First-principles data

CoCu2 in C2/m, no. 12, (110) facet, 9.4 Å thick layer / PET-OMat-S (machine-learned potential) / surface energy per unit area: 1.97 J/m²
VGeSi in F222, no. 22, (110) facet, 8.2 Å thick layer / MACE-MPA-0 (machine-learned potential) / surface energy per unit area: 1.96 J/m²
TaGeSi in C2, no. 5, (001) facet, 13.3 Å thick layer / DFT (PBEsol) / surface energy per unit area: 2.25 J/m²
GaAl2AsSb2 in P3m1, no. 156, (11-20) facet, 8.6 Å thick layer / DFT (r2SCAN) (remark: doubtful: it includes the strain energy of another functional's geometry) / surface energy per unit area: 0.61 J/m²